DFT results

Zr₆RhSn₂ in P-62m, hexagonal, tin-119 Mössbauer spectra by r2SCAN meta-GGA => chemical isomer shift of tin relative to SnO₂ or CaSnO₃ 1.72 mm/s, Sn Mössbauer ΔEQ -1.30 mm/s, electric field gradient (EFG) Vzz at tin nuclei 15.7 ×10²¹ V/m², ηQ(Sn) 0.00
Zn₄Ga₄Sn in C2/m, monoclinic, tin-119 Mössbauer spectra by r2SCAN meta-GGA => chemical isomer shift of tin relative to SnO₂ or CaSnO₃ 2.49 mm/s, Sn Mössbauer ΔEQ 1.11 mm/s, electric field gradient (EFG) Vzz at tin nuclei -13.3 ×10²¹ V/m², ηQ(Sn) 0.26
Mg₄PdSn in C2/c, monoclinic, tin-119 Mössbauer spectra by r2SCAN meta-GGA => chemical isomer shift of tin relative to SnO₂ or CaSnO₃ 2.15 mm/s, Sn Mössbauer ΔEQ 0.77 mm/s, electric field gradient (EFG) Vzz at tin nuclei -8.49 ×10²¹ V/m², ηQ(Sn) 0.77
RbFe2SnBr8 in P1, 119Sn Mössbauer spectrum by r2SCAN+rVV10 => chemical isomer shift of tin relative to SnO₂ or CaSnO₃ 3.93 mm/s, Sn Mössbauer ΔEQ 0.70 mm/s, electric field gradient (EFG) Vzz at tin nuclei -8.02 ×10²¹ V/m², ηQ(Sn) 0.58
LaRuSn in Pnma, orthorhombic, tin-119 Mössbauer spectra by r2SCAN meta-GGA => chemical isomer shift of tin relative to SnO₂ or CaSnO₃ 1.77 mm/s, Sn Mössbauer ΔEQ -0.93 mm/s, electric field gradient (EFG) Vzz at tin nuclei 9.87 ×10²¹ V/m², ηQ(Sn) 0.92
Pt₂SnSi in Pmmn, orthorhombic, tin-119 Mössbauer spectra by r2SCAN meta-GGA => chemical isomer shift of tin relative to SnO₂ or CaSnO₃ 1.91 mm/s, Sn Mössbauer ΔEQ -0.51 mm/s, electric field gradient (EFG) Vzz at tin nuclei 5.62 ×10²¹ V/m², ηQ(Sn) 0.75
La₂Pd₃Ga₄Sn in P-4m2, tetragonal, tin-119 Mössbauer spectra by r2SCAN meta-GGA => chemical isomer shift of tin relative to SnO₂ or CaSnO₃ 1.77 mm/s, Sn Mössbauer ΔEQ 0.84 mm/s, electric field gradient (EFG) Vzz at tin nuclei -10.2 ×10²¹ V/m², ηQ(Sn) 0.00
Li2CeSnBr8 in P-1, 119Sn Mössbauer spectrum by r2SCAN+rVV10 => chemical isomer shift of tin relative to SnO₂ or CaSnO₃ 4.04 mm/s, Sn Mössbauer ΔEQ 0.62 mm/s, electric field gradient (EFG) Vzz at tin nuclei -6.83 ×10²¹ V/m², ηQ(Sn) 0.80
Ti₅Sn₃P in P6₃/mcm, hexagonal, tin-119 Mössbauer spectra by r2SCAN meta-GGA => chemical isomer shift of tin relative to SnO₂ or CaSnO₃ 1.72 mm/s, Sn Mössbauer ΔEQ 1.28 mm/s, electric field gradient (EFG) Vzz at tin nuclei -14.2 ×10²¹ V/m², ηQ(Sn) 0.75
Nb₂PdSn in P2₁/m, monoclinic, tin-119 Mössbauer spectra by r2SCAN meta-GGA => chemical isomer shift of tin relative to SnO₂ or CaSnO₃ 1.78 mm/s, Sn Mössbauer ΔEQ 1.18 mm/s, electric field gradient (EFG) Vzz at tin nuclei -13.6 ×10²¹ V/m², ηQ(Sn) 0.52
AuIn₈Sn₂ in C2/m, monoclinic, tin-119 Mössbauer spectra by r2SCAN meta-GGA => chemical isomer shift of tin relative to SnO₂ or CaSnO₃ 2.57 mm/s, Sn Mössbauer ΔEQ 0.45 mm/s, electric field gradient (EFG) Vzz at tin nuclei -5.12 ×10²¹ V/m², ηQ(Sn) 0.65
Hf₃SnC in Cmcm, orthorhombic, tin-119 Mössbauer spectra by r2SCAN meta-GGA => chemical isomer shift of tin relative to SnO₂ or CaSnO₃ 1.69 mm/s, Sn Mössbauer ΔEQ -1.35 mm/s, electric field gradient (EFG) Vzz at tin nuclei 15.7 ×10²¹ V/m², ηQ(Sn) 0.50
Pd₆CuSn₂ in P4₂/mnm, tetragonal, tin-119 Mössbauer spectra by r2SCAN meta-GGA => chemical isomer shift of tin relative to SnO₂ or CaSnO₃ 1.42 mm/s, Sn Mössbauer ΔEQ 0.33 mm/s, electric field gradient (EFG) Vzz at tin nuclei -4.02 ×10²¹ V/m², ηQ(Sn) 0.07
ScIrSn in P-62m, 119Sn Mössbauer spectrum by r2SCAN meta-GGA => chemical isomer shift of tin relative to SnO₂ or CaSnO₃ 1.55 mm/s, Sn Mössbauer ΔEQ -1.02 mm/s, electric field gradient (EFG) Vzz at tin nuclei 12.2 ×10²¹ V/m², ηQ(Sn) 0.26
Zr₄AlSnC₂ in P-6m2, hexagonal, tin-119 Mössbauer spectra by r2SCAN meta-GGA => chemical isomer shift of tin relative to SnO₂ or CaSnO₃ 2.09 mm/s, Sn Mössbauer ΔEQ 2.66 mm/s, electric field gradient (EFG) Vzz at tin nuclei -32.1 ×10²¹ V/m², ηQ(Sn) 0.00
ScPt₆Sn in P4/mmm, tetragonal, tin-119 Mössbauer spectra by r2SCAN meta-GGA => chemical isomer shift of tin relative to SnO₂ or CaSnO₃ 1.47 mm/s, Sn Mössbauer ΔEQ -0.13 mm/s, electric field gradient (EFG) Vzz at tin nuclei 1.55 ×10²¹ V/m², ηQ(Sn) 0.00
LiAgSnBr4 in Imma, 119Sn Mössbauer spectrum by r2SCAN+rVV10 => chemical isomer shift of tin relative to SnO₂ or CaSnO₃ 4.27 mm/s, Sn Mössbauer ΔEQ 0.19 mm/s, electric field gradient (EFG) Vzz at tin nuclei -2.30 ×10²¹ V/m², ηQ(Sn) 0.08
Ni₉Ga₂Sn in P4/mmm, tetragonal, tin-119 Mössbauer spectra by r2SCAN meta-GGA => chemical isomer shift of tin relative to SnO₂ or CaSnO₃ 1.41 mm/s, Sn Mössbauer ΔEQ -0.17 mm/s, electric field gradient (EFG) Vzz at tin nuclei 2.07 ×10²¹ V/m², ηQ(Sn) 0.00
Pd14SnSb in P4/mmm, 119Sn Mössbauer spectrum by r2SCAN meta-GGA => chemical isomer shift of tin relative to SnO₂ or CaSnO₃ 1.46 mm/s, Sn Mössbauer ΔEQ 0.30 mm/s, electric field gradient (EFG) Vzz at tin nuclei -3.63 ×10²¹ V/m², ηQ(Sn) 0.00
Na2Hf2SnSe6 in C2/m, 119Sn Mössbauer spectrum by r2SCAN+rVV10 => chemical isomer shift of tin relative to SnO₂ or CaSnO₃ 3.82 mm/s, Sn Mössbauer ΔEQ 0.24 mm/s, electric field gradient (EFG) Vzz at tin nuclei -2.91 ×10²¹ V/m², ηQ(Sn) 0.23
Ba2Ni2Sn2N in C2/m, 119Sn Mössbauer spectrum by r2SCAN meta-GGA => chemical isomer shift of tin relative to SnO₂ or CaSnO₃ 1.98 mm/s, Sn Mössbauer ΔEQ -0.64 mm/s, electric field gradient (EFG) Vzz at tin nuclei 7.50 ×10²¹ V/m², ηQ(Sn) 0.36
ZnMnSnS₄ in Imma, orthorhombic, tin-119 Mössbauer spectra by r2SCAN meta-GGA => chemical isomer shift of tin relative to SnO₂ or CaSnO₃ 1.19 mm/s, Sn Mössbauer ΔEQ 0.56 mm/s, electric field gradient (EFG) Vzz at tin nuclei -6.70 ×10²¹ V/m², ηQ(Sn) 0.21
CsNa₂Sn₂Cl₇ in Imm2, orthorhombic, tin-119 Mössbauer spectra by r2SCAN+rVV10 => chemical isomer shift of tin relative to SnO₂ or CaSnO₃ 4.08 mm/s, Sn Mössbauer ΔEQ 0.48 mm/s, electric field gradient (EFG) Vzz at tin nuclei -5.83 ×10²¹ V/m², ηQ(Sn) 0.01
GdCdSn₂ in P4/mmm, tetragonal, tin-119 Mössbauer spectra by r2SCAN meta-GGA => chemical isomer shift of tin relative to SnO₂ or CaSnO₃ 2.35 mm/s, Sn Mössbauer ΔEQ -1.64 mm/s, electric field gradient (EFG) Vzz at tin nuclei 19.2 ×10²¹ V/m², ηQ(Sn) 0.43
TiNi₆Sn in P4/mmm, tetragonal, tin-119 Mössbauer spectra by r2SCAN meta-GGA => chemical isomer shift of tin relative to SnO₂ or CaSnO₃ 1.39 mm/s, Sn Mössbauer ΔEQ -0.15 mm/s, electric field gradient (EFG) Vzz at tin nuclei 1.81 ×10²¹ V/m², ηQ(Sn) 0.00
Ag₂SnTe₃ in Imm2, orthorhombic, tin-119 Mössbauer spectra by r2SCAN+rVV10 => chemical isomer shift of tin relative to SnO₂ or CaSnO₃ 2.08 mm/s, Sn Mössbauer ΔEQ 0.89 mm/s, electric field gradient (EFG) Vzz at tin nuclei -10.2 ×10²¹ V/m², ηQ(Sn) 0.59
Mg₈Sn₂Bi in C2/m, monoclinic, tin-119 Mössbauer spectra by r2SCAN meta-GGA => chemical isomer shift of tin relative to SnO₂ or CaSnO₃ 2.10 mm/s, Sn Mössbauer ΔEQ 0.58 mm/s, electric field gradient (EFG) Vzz at tin nuclei -6.33 ×10²¹ V/m², ηQ(Sn) 0.83
Y₃Al₄Sn₂ in C2/m, monoclinic, tin-119 Mössbauer spectra by r2SCAN meta-GGA => chemical isomer shift of tin relative to SnO₂ or CaSnO₃ 1.63 mm/s, Sn Mössbauer ΔEQ 0.41 mm/s, electric field gradient (EFG) Vzz at tin nuclei -4.90 ×10²¹ V/m², ηQ(Sn) 0.18
Y₁₂Ni₅Sn in Immm, orthorhombic, tin-119 Mössbauer spectra by r2SCAN meta-GGA => chemical isomer shift of tin relative to SnO₂ or CaSnO₃ 1.66 mm/s, Sn Mössbauer ΔEQ -0.39 mm/s, electric field gradient (EFG) Vzz at tin nuclei 4.62 ×10²¹ V/m², ηQ(Sn) 0.41
CaAu11Sn in C2/m, 119Sn Mössbauer spectrum by r2SCAN meta-GGA => chemical isomer shift of tin relative to SnO₂ or CaSnO₃ 1.62 mm/s, Sn Mössbauer ΔEQ 0.63 mm/s, electric field gradient (EFG) Vzz at tin nuclei -7.35 ×10²¹ V/m², ηQ(Sn) 0.50
BaCaAu₄Sn₂ in R-3m, rhombohedral, tin-119 Mössbauer spectra by r2SCAN meta-GGA => chemical isomer shift of tin relative to SnO₂ or CaSnO₃ 2.25 mm/s, Sn Mössbauer ΔEQ 0.17 mm/s, electric field gradient (EFG) Vzz at tin nuclei -2.00 ×10²¹ V/m², ηQ(Sn) 0.00
SnGeS₂ in Pmn2₁, orthorhombic, tin-119 Mössbauer spectra by r2SCAN+rVV10 => chemical isomer shift of tin relative to SnO₂ or CaSnO₃ 3.26 mm/s, Sn Mössbauer ΔEQ 1.19 mm/s, electric field gradient (EFG) Vzz at tin nuclei -14.0 ×10²¹ V/m², ηQ(Sn) 0.36